Computed values

crystal, space group, system, method, remark, result
amorphous In-Ga oxide (In:Ga = 3:1), -, "O atom (bonded to 2 In and 1 Ga; 3.12 Å from the defect) at interstitial H (charge +1; as a hydroxyl; nearest metals In at 2.8 Å, Ga at 2.9 Å, In at 2.9 Å, In at 3.1 Å and In at 3.1 Å)", DFT-r2SCAN, "such values missed their lab check; a learned potential made the glass; includes a lasting rearrangement of the glass; the sign means little, as η is near 1", ¹⁷O quadrupolar coupling constant C_Q 4.73 MHz; asymmetry parameter η of the electric field gradient tensor 0.90
layered hexagonal (held flat) Ga0.75Sc0.25N with O on 12.5% of the anion sites and compensating vacancies on 4.17% of the cation sites, -, "stress-free, one quasi-random Ga34Sc12N42O6 cell", HSE06 on r2SCAN+rVV10 geometries, not checked against measurements, total energy difference with respect to the wurtzite phase 248.3 meV per formula unit
interstitial H near the monoclinic HfO₂(001)/amorphous SiO₂ interface, -, "3.2 Å into the amorphous SiO2 from interface 2, bonded to 1 O at charge +1, bonded to 1 Si at charge -1, Fermi level at the VBM of monoclinic HfO2, against H2 molecules", HISS, one site in one model; its depth differs with its charge; not checked against measurements, ΔHf (q = +1) -4.34 eV; ΔHf (q = -1) 6.44 eV
F in place of one Si atom 4.4 Å below the Si-terminated C54-TiSi2(111) surface, -, axes a < b < c, r2SCAN+rVV10 on rescaled rev-vdW-DF2 geometries, the same calculation in rev-vdW-DF2 missed its lab check on pure metals; the clean surface is partly reconstructed, "E_sub (F from HF(g) − ½H₂(g), Si to Si(s)) 1.84 eV"
(111) surface of silicon with one F atop every top-layer Si atom, -, "etch step (*Si)3SiF + H2O(g) + H2O(g) → (*Si)3Si(OH) + HF(g) + H2O(g) (H2O replacing F, with a second H2O as the proton's relay), surface unit cell of 1.15 nm²", r2SCAN+rVV10, -, ν_imag of the transition state (lower bound) 178 cm-1
oxidation of the Si–Si bond in the silicon cluster model SiH(SiH₃)₂–SiH₃ by aqueous peracetic acid, -, "single-step oxidation in 1 M etchant, 3 extra water molecules treated explicitly", ωB97M-V/SMD//B3LYP-D4, this method missed its lab check, "G_rel of the reactant complex (RC) at 25 °C, with the infinitely separated reactants set to zero 20.9 kJ/mol; Gibbs energy of the transition state relative to the separated reactants (2 Si-O bonds form, Si-Si breaks, O-O breaks and 2 H transfers, 25 °C) 108.2 kJ/mol; Gibbs free energy of the product complex relative to the separated reactants at 25 °C -455.2 kJ/mol"
alpha-GaN, -, "nearest-neighbor Fe_Ga–Hᵢ pair, charge 0, spin 2, about Cs symmetry, nucleus: Fe with 1 H at 1.87 Å and 3 N at 1.93 to 1.94 Å, part of the defect and with the most spin", DFT-HSE06, -, net spin within the atom's Voronoi cell 3.576 electrons; site-projected net spin of s character (PAW sphere) 0.015 electrons; PAW-sphere p spin population of the atom 0.065 electrons; integrated d spin density inside the atomic PAW sphere 3.440 electrons
protonolysis reaction TiI₄ + (CH₃)₃CNH₂ → Ti((CH₃)₃CNH)I3 + HI in the gas phase, -, -, transition-state theory with Eckart tunneling on r2SCAN-D4//ωB97X-D3(BJ), the same calculation in ωB97M-V missed its lab check on rates, base-10 logarithm of the limiting high-pressure rate constant k∞ in cm³ molecule⁻¹ s⁻¹ at 100 °C -19.9; base-10 logarithm of the limiting high-pressure rate constant k∞ in cm³ molecule⁻¹ s⁻¹ at 200 °C -18.8; base-10 logarithm of the limiting high-pressure rate constant k∞ in cm³ molecule⁻¹ s⁻¹ at 300 °C -18.1; base-10 logarithm of the limiting high-pressure rate constant k∞ in cm³ molecule⁻¹ s⁻¹ at 400 °C -17.6
the gas-phase reaction Sc(OEt)3 + NH3 → Sc(NH2)(OEt)2 + EtOH, -, -, ωB97M-V//PBE0-D3(BJ), not checked against measurements, "molar enthalpy of reaction, Δ_rH_m, at 298 K 71.8 kJ/mol; reaction Gibbs free energy at 298 K and 1 bar 73 kJ/mol; reaction Gibbs free energy at 500 K and 1 bar 71 kJ/mol; reaction Gibbs free energy at 700 K and 1 bar 69 kJ/mol"
clean (001) surface of monoclinic WO₃, -, "ordered monolayer of the carboxylic acid C12H24O3 (R-COOH → RCOO* + H*, R = 11-hydroxyundecyl, H* on a surface anion), coverage 3.69 molecules nm⁻², 2 per surface cell", rev-vdW-DF2, "this kind of calculation missed its lab check; such changes were mostly too negative; protons moved, so the layer isn't quite the equation's product", coating-induced work function change Δφ from the vacuum level shift under flat-band conditions -1.72 eV
the reaction (CH3)2NNH2* → N(CH3)2* + NH2* on Ru(0001) precovered with 1.9 (EtCp) per nm², -, 1.59 nm² cell, optB88-vdW//rev-vdW-DF2, the same calculation in rev-vdW-DF2 missed its lab check on clean surfaces' barriers; any barrier to entering the layer is left out, transition-state energy referenced to the vapor-phase reactant -1.02 eV
metal-insulator-metal stack of amorphous HfO₂ and amorphous SiO₂ with TiN(001) electrodes (oxygen excess of 1.7 nm⁻²), -, Ti atom (bonded to 1 F at 1.98 Å and 5 N at 2.03 to 2.22 Å; bonded to the added F; in the electrode's outer plane against the amorphous HfO2) at interstitial F (1.8 Å into the amorphous HfO2 from the electrode's outer plane) in a stack, LAK ΔSCF on r2SCAN geometries, atoms' shifts narrowly missed their lab check; one small model of the interface; includes a wider rearrangement of the stack, "ΔBE (Ti 2p, same atom, with defect minus without) 0.24 eV"
"In-Ga-Zn oxide (amorphous, 1:3:6 metal atomic ratio)", -, "Zn atom (neighbours O at 1.86, 1.91 and 1.92 Å; nearest metal Zn at 2.98 Å; 2.32 Å from the defect) at an O vacancy (charge +1; the missing O was bonded to 1 In, 1 Ga and 2 Zn; nearest metals Ga at 1.9 Å, Zn at 2.0 Å, Zn at 2.3 Å, In at 2.8 Å and Ga at 3.5 Å)", DFT-r2SCAN, a learned potential made the glass; this form is never the stable one in HSE06, spin-up minus spin-down s-electron count in the atomic PAW sphere -0.002 electrons; atomic p spin population (PAW sphere) 0.002 electrons; on-site d spin population (PAW sphere) 0.009 electrons
gaseous SnMe3(NMe2), -, name: (dimethylamido)trimethyltin, r2SCAN-D4//ωB97X-D3(BJ), not checked against measurements; the ion is at best metastable, adiabatic electron affinity (AEA) -0.23 eV; anion vertical electron detachment energy (VEDE) 0.97 eV
layered hexagonal (held flat) Zn0.67Mg0.33O with uncompensated vacancies on 6.25% of the O sites, -, "cell and ions relaxed to zero stress, single Zn₃₂Mg₁₆O₄₅ SQS cell", HSE06 on r2SCAN+rVV10 geometries, not checked against measurements, "VBM relative to wurtzite, aligned at the anions 0.83 eV; ΔEc relative to wurtzite (anion-aligned) 0.02 eV"
an antiparallel bilayer of SnS2 sliding from AbC AcB to AbC BaC stacking, -, "under a vertical pressure of 1 GPa, sites lettered from the bottom, anions in capitals", rev-vdW-DF2, the same calculation in r2SCAN+rVV10 missed its lab check; sensitive to the choice of valence shells, shear domain wall width (Frenkel-Kontorova model) 2.77 nm
am-InGaZnO₄, -, "Zn atom (neighbours O at 1.99, 2.01 and 2.01 Å; nearest metal Zn at 2.65 Å; 1.86 Å from the defect) with the most spin in its sphere at an O vacancy (charge +1; the missing O was bonded to 1 Ga and 3 Zn; nearest metals Zn at 1.8 Å, Zn at 1.9 Å, Zn at 2.6 Å, Ga at 3.0 Å and In at 3.4 Å)", DFT-r2SCAN, not checked against measurements; a learned potential made the glass; the isotropic part lacks core polarization; this form is never the stable one in HSE06, Fermi contact term a_iso for ⁶⁷Zn 361 MHz; ⁶⁷Zn hyperfine principal value (smallest in magnitude) 351 MHz; principal value of A(⁶⁷Zn) with the second-largest magnitude 352 MHz; ⁶⁷Zn hyperfine coupling Azz (largest-magnitude principal value) 380 MHz
Mg-doped rutile TiO₂ with 1 Mg replacing Ti and 1 O vacancy per 16 formula units, -, "energetically most favorable arrangement found, stress-free monoclinic cell (Cm), referred to ideal rutile axes with a ≤ b", PBEsol on r2SCAN+rVV10 geometries, not checked against measurements, site-averaged aa component of the O Born effective charge tensor -2.89 e; average Born dynamical charge of O along b -2.89 e; ⟨Z*cc⟩ of O -3.55 e
the reaction cyclo[CH(O)CHCHCHCH]* → cyclo[CCHCH(O)CHCH]* + H* on Mo(321), -, -, rev-vdW-DF2, -, "carbon-hydrogen distance in the activated complex (bond being broken) 1.60 angstrom; absolute value of the transition-state imaginary frequency, frozen slab 969 cm-1; transition-state net Bader charge of the adsorbate -1.95 e; ZPE correction to the forward barrier -0.18 eV"
Cl on O's site in amorphous In-Ga-Zn oxide (In:Ga:Zn = 2:3:1), -, -, DFT-HSE06, "a learned potential made the glass; not checked against measurements; some of its traps are shallow in r2SCAN, and may ionise in a larger cell", site-to-site standard deviation of the +1/-1 thermodynamic transition level 0.41 eV
(0001) plane of low quartz (α-SiO₂) with a silanol number of 9.7 OH/nm² (all geminal), -, "ordered monolayer of the silanetriol C6H7F9O3Si (O-H* + R-Si(OH)3 → O-Si(OH)2R* + H2O, R = 1H,1H,2H,2H-perfluorohexyl), coverage 3.25 molecules nm⁻², 2 per surface cell", rev-vdW-DF2, this kind of calculation missed its lab check; such tilts were far too large; the silanes aren't cross-linked, average angle between the molecular tails and the surface normal 6.5 °
AlN in non-crystalline form, -, "reaction Al-N + H2 → Al-H + H-N of one molecule with one Al-N bond, at one representative 1.9 Å Al–N bond, attacked Al coordinated by 4 N, leaving N by 4 Al at 112°, 116° and 121° to that bond", r2SCAN on r2SCAN+rVV10 geometries, not checked against measurements; a learned potential made the glass; the search is unsure in glasses with a metal, encounter complex energy relative to the infinitely separated molecule and glass 1.28 eV
N adatom overlayer on Al/Ir-terminated IrAl(110), -, 1.02 nm² surface supercell, RPBE//rev-vdW-DF2, not checked against measurements; the surface itself rearranges; at best metastable in rev-vdW-DF2, "average formation energy per adsorbate with respect to N₂ gas, 13.7 adsorbates/nm² 1.15 eV"
amorphous In-Ga-Zn oxide (In:Ga:Zn = 1:1:2), -, "In atom (with a share of the trapped electrons; neighbours O at 2.19, 2.19, 2.19 and 2.37 Å; nearest metal In at 2.86 Å; 2.92 Å from the defect) at an O vacancy holding one H (charge -1; as H on metal; the missing O was bonded to 1 In and 2 Zn; nearest metals Zn at 1.9 Å, Zn at 2.3 Å, Zn at 2.9 Å, In at 2.9 Å and Zn at 3.3 Å)", HSE06 ΔSCF on r2SCAN geometries, "not checked against measurements; a learned potential made the glass; it may ionize in a larger cell; metals trap two of the electrons, and in HSE06 such forms are almost never as stable as charge +1; includes a lasting rearrangement of the glass; without the cell's charged background, about 0.2 eV higher per unit of positive charge", In 3d core-level binding energy shift relative to the In average in the defect-free film -0.63 eV
InP, F4̄3m, "(111) intrinsic stacking fault, hole concentration 10×10²⁰ cm⁻³", DFT-r2SCAN, not checked against measurements, fault energy per unit area 19.8 mJ/m²
gaseous CH3CH2CH2CH2P(O)OH, -, -, ωB97M-V//ωB97X-D3(BJ), not checked against measurements, adiabatic electron affinity (AEA) 1.91 eV
intermediate in the gas-phase exchange of ligands between ReCl₅ and AlH₃ to give ReHCl₄ and AlH₂Cl, -, "triplet, with both the old and the new bonds, off the path", PW6B95-D3(BJ)//ωB97X-D3(BJ), not checked against measurements; strong spin-orbit coupling is left out, H − H(separated reactants) at 298 K -156.0 kJ/mol
CH₃O_ads → HCHO_ads + H_ads on silicon-terminated NbSi₂(101̄2), -, -, RPBE//rev-vdW-DF2, not checked against measurements; the surface itself rearranges, "reaction energy E_rxn, non-interacting separate adsorbates 0.51 eV"
reaction Co(tmeda)Cl* → CoCl* + tmeda* on Co/Si-terminated CoSi(100) precovered with 15.4 Si per nm², -, "1.56 nm² cell, tmeda: tetramethylethylenediamine", r2SCAN+rVV10//rev-vdW-DF2, "the same calculation in rev-vdW-DF2 missed its lab check on clean surfaces' barriers; the saddle has no imaginary mode on a rigid slab; the surface itself rearranges; the layer is metastable; a lower path, on which other bonds change too, may exist; DFT didn't follow the whole path; the saddle is mainly another motion than the bond's breaking; the slab's lower magnetic state isn't used; it binds differently on the clean surface; the clean surface's cell may differ in width", "ΔEa,app (covered − clean), with gas-phase reference states 1.02 eV"
CsCl-type LiAg, Pm3̄m, -, DFT-r2SCAN, not checked against measurements, "open Fermi surface sheets as a percentage of total Fermi surface area 37 %; Se,closed/SFS (area ratio, closed electron pockets to total Fermi surface) 63 %"
the gas-phase addition MoO2I2 + Si2H6 → MoO(SiH3O)(SiH3)I2, -, -, ωB97X-D3(BJ), -, Mo Hirshfeld charge (product) 0.66 e; Hirshfeld charge of the reaction-site Si atom in the product 0.37 e
N occupying the oxygen site in amorphous 4:1:1 In-Ga-Zn oxide, -, "first coordination shell of the O site before defect formation: Ga 2.00 Å, Zn 2.07 Å, In 2.27 Å, In 2.30 Å", DFT-r2SCAN, "a learned potential made the glass; not checked against measurements, and a related check on crystals missed; the RPA puts such levels lower in energy; one site in one model", (+1/-1) defect level below the bottom of the conduction band 0.06 eV